First-principles data

RhPt (#129), (001) surface plane, 7.7 Å film | r2SCAN+SOC | density of states within about 0.2 eV of the Fermi energy: 1.194 states/eV per atom
BaPtIn₃ (#129) | HSE12s (remark: doubtful) | density of states within about 0.2 eV of the Fermi energy: 0.490 states/eV per atom
Mg₃Ir₂Ag, (110)-oriented film, about 11 Å thick (on the ordered crystal's own axes) | LDA | density of states within about 0.2 eV of the Fermi energy: 0.487 states/eV per atom
Ag₂CuIn₄ (#12), (001) surface plane, 16.2 Å film | HSE | density of states within about 0.2 eV of the Fermi energy: 0.383 states/eV per atom
Mg₃Sc₄Rh (#123), (110) surface plane, 6.9 Å film | r2SCAN+D3(BJ)-ATM (remark: doubtful: the cells may be in different spin or electronic states, so their differences needn't come from the stated change) | density of states within about 0.2 eV of the Fermi energy: 0.937 states/eV per atom | spin polarisation of the electronic states near the Fermi level: -3.17 %
NbPd₂, (010)-oriented film, about 10 Å thick, with Pt for the outermost Pd | r²SCAN | density of states within about 0.2 eV of the Fermi energy: 0.836 states/eV per atom
TiAl₅ (#12), (010) surface plane, 12.8 Å film | GGA-PBEsol | density of states within about 0.2 eV of the Fermi energy: 0.585 states/eV per atom
MgPd₃Au₃ (#176), (101̄1) surface plane, 7.6 Å film | vdW-DF3-opt2 | density of states within about 0.2 eV of the Fermi energy: 0.361 states/eV per atom
ordered HfSb₀.₂₅As₀.₂₅P₀.₅ (#187), (112̄0) surface plane, 5.6 Å film | HSE | density of states within about 0.2 eV of the Fermi energy: 0.248 states/eV per atom
Ba₃Rh (#63) | GGA-PBEsol | density of states within about 0.2 eV of the Fermi energy: 0.924 states/eV per atom
Ca3IrAl3Si2, (10-10) film, about 12 Å thick (on the ordered crystal's own axes), with Mg for the outermost Ca | BLYP | density of states within about 0.2 eV of the Fermi energy: 0.482 states/eV per atom
Mg₄Ag₃Sn (#166), (112̄0) surface plane, 7.1 Å film | HSEsol | density of states within about 0.2 eV of the Fermi energy: 0.249 states/eV per atom